crystal & space group & case & functional & remark & result \\
\hline
gaseous BMe3 & - & name: trimethylborane & G0W0@ωB97X-D3(BJ)//ωB97X-D3(BJ) & not checked against measurements & BE of occupied level 6 (levels counted from the highest, degeneracies grouped) 22.0 eV; BE of occupied level 7 (levels counted from the highest, degeneracies grouped) 23.3 eV \\
alpha-cristobalite SiO$_{2}$ (101) surface carrying 4.9 × 10¹⁴ single silanols/cm² & - & band of the O-H stretch of hydrogen-bonded OH bonded to Mo (one mode per cell) at the reacting site after the step O-MoOCl3* + H2O → O-MoOCl2(OH)* + HCl (earlier: MoOCl4 binds at O-H and loses Cl as HCl), 1.6 nm² cell & DFT (PBEsol) & not checked against measurements; the product may have lower forms; rough, from few k-points & I$_{IR}$ per cell (in-plane, x + y) 3900 km/mol \\
In at the (20-21)[1-210] symmetric tilt grain boundary in hcp Ru & - & one solute atom per 0.72 nm² & DFT (PBEsol) & the same calculation in r2SCAN missed its lab check & segregation energy at the most stable site, relative to a substitutional site in bulk Ru (negative = favorable segregation) -1.15 eV \\
amorphous InGaZnO_x (In/Ga/Zn molar ratio 3/2/1) & - & O atom (bonded to 2 In and 2 Ga; 4.00 Å from the defect) at an O vacancy with one H 6.8 Å away (charge +1; as H on metal; the missing O was bonded to 2 In, 1 Ga and 1 Zn; the metals nearest to the vacant site are Zn at 1.9 Å, In at 1.9 Å, Ga at 2.3 Å, In at 2.5 Å and In at 3.4 Å) & DFT (r2SCAN) & such values missed their lab check; a learned potential made the glass; includes a lasting rearrangement of the glass & oxygen-17 quadrupolar coupling C_Q -3.58 MHz; quadrupolar asymmetry parameter η$_{Q}$ 0.83 \\
AlCl₃ on the Al-terminated (110) surface of γ-TiAl bearing 6.6 I atoms per nm² & - & cell cross-section 1.37 nm^2 & r2SCAN+rVV10//rev-vdW-DF2 & the same calculation in rev-vdW-DF2 missed its lab check on clean surfaces; the surface itself rearranges; may include a further rebuilding of the surface; the slab's lower magnetic state isn't used & E$_{ad}$ (negative = bound) -0.86 eV \\
free-standing (001) slab of tetragonal (P42/nmc) Hf$_{0.5}$Zr$_{0.5}$O$_{2}$ with 6 cation layers & - & indexed on a 3.6 × 3.6 × 5.2 Å cell, Hf and Zr in alternate planes, with 1 × (O replaced by NH) on each face per 26 Å² cell & r2SCAN on r2SCAN+rVV10 geometries & not checked against measurements; it may have no barrier to the lower form; only metastable & surface energy γ (mean of both faces, relative to the crystal and free NH3 and H2O at 0 K) 2.10 J/m²; total energy referenced to the monoclinic (P21/c) bulk crystal and isolated NH$_{3}$ and H$_{2}$O at T = 0 K 672.9 meV per cation \\
a 4-atom In cluster on bare TaC(100) & - & unreacted with the surface & r2SCAN+rVV10 & this method missed its lab check & total energy difference, heaped or upright configuration minus flat-lying configuration 1.23 eV \\
individual aluminum atom adsorbed on the (111) surface of rhodium under an equibiaxial compressive strain of 3% & - & - & r2SCAN+rVV10 & not checked against measurements; the slab's magnetism may be an artefact & lowest-barrier direction's hop activation energy 0.171 eV \\
alpha-quartz GeO$_{2}$ & P3$_{1}$21 & Hf-on-Ge substitution adjacent to a Si-on-Ge substitution, charge +1, spin 1/2, about C1 symmetry, nucleus: O with 1 Si at 1.61 Å and 1 Ge at 1.76 Å, 2.57 Å from the atom with the most spin & hybrid DFT (HSE06) & HSE06, which gave the structure, may spread the hole too far & isotropic part of the ¹⁷O hyperfine tensor -2.06 MHz; ¹⁷O anisotropic hfi parameter (A∥ − a)/2 -5.92 MHz; electric quadrupole interaction constant eQV_zz/h of O-17 -5.86 MHz; electric field gradient asymmetry parameter 0.30; spin density integrated over the atom's Voronoi cell 0.032 electrons; s contribution to the site's PAW-sphere spin magnetisation 0.001 electrons \\
Sn at the Σ9 symmetric tilt GB in bcc Mo with boundary plane (221) and tilt axis [1$\bar{1}$0] & - & 1.12 solute atoms per nm² & DFT (r2SCAN) & this method missed its lab check & impurity segregation energy at its preferred segregation site, relative to its preferred site in bulk molybdenum (negative if bound) -1.15 eV \\
theta-Al2O3 & C2/m & Si on Al's site next to Si on Al's site, charge -1, spin 1/2, on the Al site with 4 O at a mean 1.77 Å and the Al site with 6 O at a mean 1.93 Å, about Cs symmetry, nucleus: O with 3 Al at 1.77 to 1.82 Å, 3.25 Å from the atom with the most spin & PBEsol on HSE06 geometries & this charge is never the stable one & isotropic part of the ¹⁷O hyperfine tensor -67.4 MHz; ¹⁷O anisotropic hfi parameter (A∥ − a)/2 -7.37 MHz; electric quadrupole interaction constant eQV_zz/h of O-17 3.36 MHz; spin density integrated over the atom's Voronoi cell 0.055 electrons \\
cyclo[CH(SiH$_{3}$)CHCHCHCH]* → cyclo[CH(SiH$_{2}$)CHCHCHCH]* + H* on the Si-terminated HfSi(210) surface (b < c < a setting) & - & - & harmonic transition-state theory on r2SCAN+rVV10//rev-vdW-DF2 & the same calculation in rev-vdW-DF2 missed its lab check on barriers; the saddle has no imaginary mode on a rigid slab & decadic logarithm of the forward rate coefficient in s⁻¹ at 200 °C 9.9; decadic logarithm of the forward rate coefficient in s⁻¹ at 300 °C 10.3; decadic logarithm of the forward rate coefficient in s⁻¹ at 400 °C 10.5; base-10 logarithm of the per-site reverse rate constant in s⁻¹ at 300 °C and unit coverages 11.7; log10 of the reactive sticking coefficient at 300 °C 0.0 \\
m-HfO$_{2}$ & - & Ca-on-Hf substitution adjacent to a W-on-Hf substitution, charge 0, atom: O with 1 W at 1.83 Å, 1 Hf at 2.19 Å and 1 Ca at 2.42 Å, 1.8 Å from the defect & r2SCAN ΔSCF & such values missed their lab check & ΔE$_{B}$(O 1s) relative to the same site in the perfect lattice 0.67 eV; O 1s core-level binding energy shift relative to the average over O sites in the perfect crystal 0.43 eV; initial-state O 1s binding-energy shift with respect to the corresponding site in the pristine crystal 1.14 eV; final-state contribution to the O 1s core-level shift relative to the same site in the perfect crystal -0.47 eV \\
ZrB$_{2}$ & P6/mmm & Cr impurity, rich limits set by the pure elements or spontaneous vacancies, ignoring other compounds & optB86b-vdW on r2SCAN geometries & not checked against measurements; may not be converged with the cell's size; this route is in doubt & equilibrium activation energy for diffusion by the interstitial mechanism, relative to its most stable site (Zr-rich limit) 6.85 eV; equilibrium activation energy for diffusion by the interstitial mechanism, relative to its most stable site (B-rich limit) 10.01 eV \\
monoclinic ZrO$_{2}$ & P2$_{1}$/c & Ge-on-Zr substitution adjacent to a Nb-on-Zr substitution, charge 0, spin 1/2, about C1 symmetry, nucleus: O with 1 Ge at 1.84 Å and 2 Zr at 2.07 to 2.17 Å, 1.84 Å from the atom with the most spin & DD-PBE0 on HSE06 geometries & this charge is never the stable one & isotropic part of the ¹⁷O hyperfine tensor -51.2 MHz; ¹⁷O anisotropic hfi parameter (A∥ − a)/2 -13.8 MHz; electric quadrupole interaction constant eQV_zz/h of O-17 -3.90 MHz; spin density integrated over the atom's Voronoi cell 0.081 electrons \\
amorphous ternary oxide containing indium and gallium in a mole ratio of 1 to 5 & - & O atom (bonded to 1 In and 2 Ga; 2.85 Å from the defect) at an O vacancy (charge 0; the missing O was bonded to 1 In and 2 Ga; nearest metals Ga at 1.5 Å, In at 1.8 Å, Ga at 2.3 Å, Ga at 3.2 Å and Ga at 3.4 Å) & HSE06 on r2SCAN geometries & such values missed their lab check; a learned potential made the glass & oxygen-17 quadrupolar coupling C_Q 6.23 MHz \\